First-principles data

Calculations on Al on Si's site next to Al on Si's site in α-quartz SiO2 in P3221 (charge -1, spin 1/2, about C1 symmetry, nucleus: O with 2 Al at 1.81 to 1.82 Å, with the most spin) with r2SCAN on HSE06 geometries yield a quadrupole coupling eQVzz/h of ¹⁷O of -14.1 MHz and a net spin on the atom (in its Voronoi cell) of 0.817 electrons.
With r2SCAN on HSE06 geometries, we obtain for a V_O center in bixbyite Y₂O₃ (charge +1, spin 1/2, about C1 symmetry, nucleus: O with 4 Y at 2.24 to 2.34 Å, 2.31 Å from the atom with the most spin) a quadrupole coupling eQVzz/h of ¹⁷O of -1.05 MHz and a net spin on the atom (in its Voronoi cell) of 0.032 electrons.
With PBEsol on HSE06 geometries, we obtain for a Bᵢ center in baddeleyite-type HfO₂ (charge 0, spin 1/2, about C1 symmetry, nucleus: O with 1 B at 1.50 Å and 3 Hf at 2.11 to 2.35 Å, 1.5 Å from the atom with the most spin) (remark: this charge is never the stable one; the sign means little, as η is near 1) a quadrupole coupling eQVzz/h of ¹⁷O of -3.38 MHz.
Calculations on V_In–N_O in InGaZnO₄ in P2/m (Ga and Zn ordered in rows, charge 0, spin 1, on the In site with 6 O at a mean 2.19 Å and the O site with 1 Ga and 3 In at a mean 2.15 Å, about C1 symmetry, nucleus: O with 2 Ga at 1.87 to 2.19 Å and 2 Zn at 1.95 to 1.97 Å, 3.06 Å from the atom with the most spin) with r2SCAN on HSE06 geometries (remark: the sign means little, as η is near 1) yield a quadrupole coupling eQVzz/h of ¹⁷O of 2.53 MHz.
Calculations on Si on Al's site next to a vacancy of O in alpha-Al2O3 in R-3c (charge -2, spin 1/2, about C1 symmetry, nucleus: O with 3 Al at 1.76 to 1.83 Å, 2.74 Å from the atom with the most spin) with r2SCAN on HSE06 geometries yield a quadrupole coupling eQVzz/h of ¹⁷O of 2.96 MHz and a net spin on the atom (in its Voronoi cell) of 0.067 electrons.
With DD-PBE0 on HSE06 geometries, we obtain for a B_Ge center in alpha-quartz GeO₂ (charge +1, spin 1, about C1 symmetry, nucleus: O with 1 B at 1.44 Å and 1 Ge at 1.81 Å, 2.41 Å from the atom with the most spin) (remark: a lower, rearranged state exists; the sign means little, as η is near 1) a quadrupole coupling eQVzz/h of ¹⁷O of 5.62 MHz.
Calculations on a V_Zr center in monoclinic ZrO₂ (charge -3, spin 1/2, about C1 symmetry, nucleus: O with 2 Zr at 2.06 to 2.12 Å and 1 O at 2.20 Å, with the most spin) with r2SCAN on HSE06 geometries (remark: this charge is never the stable one) yield a quadrupole coupling eQVzz/h of ¹⁷O of -12.1 MHz and a net spin on the atom (in its Voronoi cell) of 0.747 electrons.
With PBEsol on HSE06 geometries, we obtain for a Ni_Ga center in monoclinic Ga₂O₃ (charge 0, spin 1/2, on the Ga site with 6 O at a mean 2.00 Å, about C1 symmetry, nucleus: O with 3 Ga at 1.88 to 2.13 Å and 1 Ni at 1.89 Å, 1.89 Å from the atom with the most spin) (remark: the sign means little, as η is near 1) a quadrupole coupling eQVzz/h of ¹⁷O of -3.38 MHz.
Calculations on Co on Zn's site in wurtzite ZnO in P63mc (charge +1, spin 2, about Cs symmetry, nucleus: O with 4 Zn at 1.95 to 1.98 Å, 4.96 Å from the atom with the most spin, mean of 6 alike) with r2SCAN on HSE06 geometries yield a quadrupole coupling eQVzz/h of ¹⁷O of -0.35 MHz and a net spin on the atom (in its Voronoi cell) of 0.005 electrons.
With r2SCAN on HSE06 geometries, we obtain for V_O–F_O in ordered Hf₀.₅Zr₀.₅O₂ in Pc (polar orthorhombic phase, Hf and Zr in alternate (001) planes, charge 0, spin 1/2, on the O site with 2 Hf and 1 Zr at a mean 2.11 Å and the O site with 2 Hf and 2 Zr at a mean 2.19 Å, about C1 symmetry, nucleus: O with 2 Hf at 2.03 to 2.17 Å and 1 Zr at 2.09 Å, 3.58 Å from the atom with the most spin) a quadrupole coupling eQVzz/h of ¹⁷O of 1.70 MHz and a net spin on the atom (in its Voronoi cell) of 0.051 electrons.
Calculations on Si_In–N_O in c-In₂O₃ (charge +1, spin 1/2, on the In site with 6 O at a mean 2.19 Å, about C1 symmetry, nucleus: O with 1 Si at 1.68 Å and 2 In at 2.44 to 2.45 Å, 2.86 Å from the atom with the most spin) with r2SCAN on HSE06 geometries (remark: this charge is never the stable one) yield a quadrupole coupling eQVzz/h of ¹⁷O of -4.46 MHz and a net spin on the atom (in its Voronoi cell) of 0.026 electrons.
With PBEsol on HSE06 geometries, we obtain for a vacancy of Ti in rutile TiO2 in P42/mnm (charge -3, spin 1/2, about C1 symmetry, nucleus: O with 3 Ti at 1.93 to 2.01 Å, 2.66 Å from the atom with the most spin) (remark: this charge is never the stable one; the sign means little, as η is near 1) a quadrupole coupling eQVzz/h of ¹⁷O of 0.79 MHz.
With r2SCAN on HSE06 geometries, we obtain for a V_O center in hexagonal La₂O₃ in P3̄m1 (charge -2, spin 1, on the O site with 4 La at a mean 2.39 Å, about C3v symmetry, nucleus: O with 4 La at 2.34 to 2.43 Å, 4.64 Å from the atom with the most spin, mean of 3 alike) a quadrupole coupling eQVzz/h of ¹⁷O of -0.58 MHz and a net spin on the atom (in its Voronoi cell) of 0.031 electrons.
With r2SCAN on HSE06 geometries, we obtain for Hᵢ–P_Si in Si₂N₂O in Cmc2₁ (charge +1, spin 1/2, about C1 symmetry, nucleus: O with 2 Si at 1.62 Å, 2.44 Å from the atom with the most spin) (remark: this charge is never the stable one) a quadrupole coupling eQVzz/h of ¹⁷O of -5.08 MHz and a net spin on the atom (in its Voronoi cell) of 0.022 electrons.
With r2SCAN on HSE06 geometries, we obtain for Hᵢ–V_Hf in zircon-type HfSiO₄ (charge 0, spin 1/2, about C1 symmetry, nucleus: O with 1 Si at 1.70 Å and 1 Hf at 2.40 Å, with the most spin) (remark: this charge is never the stable one) a quadrupole coupling eQVzz/h of ¹⁷O of -13.3 MHz and a net spin on the atom (in its Voronoi cell) of 0.811 electrons.
With r2SCAN on HSE06 geometries, we obtain for a V_Mg center in periclase (MgO) (charge +1, spin 3/2, about C2v symmetry, nucleus: O with 5 Mg at 2.12 to 2.23 Å, 2.97 Å from the atom with the most spin) (remark: HSE06, which gave the structure, may spread the hole too far) a quadrupole coupling eQVzz/h of ¹⁷O of -9.94 MHz and a net spin on the atom (in its Voronoi cell) of 0.583 electrons.
Calculations on Hᵢ–V_Sr in antiferrodistortive SrTiO₃ (charge 0, spin 1/2, about C1 symmetry, nucleus: O with 2 Ti at 1.88 to 1.98 Å and 3 Sr at 2.70 to 2.78 Å, 2.76 Å from the atom with the most spin) with DD-PBE0 on HSE06 geometries (remark: this charge is never the stable one; some of the distortion may be the host's own; the sign means little, as η is near 1) yield a quadrupole coupling eQVzz/h of ¹⁷O of -1.07 MHz.